[GGA-PBEsol] Mg2RuIn2Ga (C2/m) (remark: doubtful: the cell and its end members may not have kept one structure): energy relative to the composition-weighted average of Mg2RuGa3 and Mg2RuIn3 in their R-3m forms = 19.46 meV atom⁻¹